DFT results

## C3F5AuClN (P21/m)
DFT-LDA results
remark: doubtful: it includes the strain energy of another functional's geometry
ΔHf: -1.00 eV per atom

## ZnMnSr₂O₂SeS (P3m1, No. 156)
SOGGA results
remark: doubtful: it includes the strain energy of another functional's geometry
ΔHf: -1.70 eV per atom

## W₃NbS₅Te₃ (P3m1, No. 156)
r2SCAN+D3(BJ) results
ΔHf: -0.66 eV per atom

## TaTi₃Se₈ (P3̄m1, No. 164)
rev-vdW-DF2 results
ΔHf: -1.06 eV per atom

## LaOs2Ge2 (I4/mmm)
GGA-PBEsol results
ΔHf: -0.43 eV per atom

## HgSiSbAs (I212121)
GGA-PBEsol results
ΔHf: 0.09 eV per atom

## Bi₂PtMnO₈ (Cmmm, No. 65)
GGA-PBEsol results
ΔHf: -1.04 eV per atom

## silver indium ditelluride (AgInTe₂) (Amm2, No. 38)
r²SCAN results
ΔHf: -0.31 eV per atom
measured: AgInTe2 (I-42d): formation enthalpy -123 kJ/mol, or -0.3187 eV/atom